Computed values

Calculations on the etch step (*Si)(*SiH)2SiF + HF(g) + HF(g) → (*SiH)2SiF2 + *SiH + HF(g) (HF breaking the Si-Si back bond, with a second HF as the proton's relay) on Si(110) with a monolayer of H (one on each outermost Si atom) (1.25 nm² surface cell) with r2SCAN+rVV10 yield a length of the newly formed Si–F bond in the product of 1.60 angstrom and a length of the newly formed Si–H bond in the product of 1.49 angstrom.

Calculations on the etch step (*NH)3SiF + CH3F(g) → (*NH)2SiF2 + *NH(CH3) (CH3F breaking the Si-N back bond; NH in place of three of the site's O neighbours) on hydroxylated α-cristobalite SiO$_2$(101) surface with a single-silanol density of 4.9 OH/nm² (1.63 nm² surface cell) with r2SCAN+rVV10 yield a length of the newly formed Si-F bond in the product of 1.61 angstrom and a length of the newly formed N-C bond in the product of 1.49 angstrom.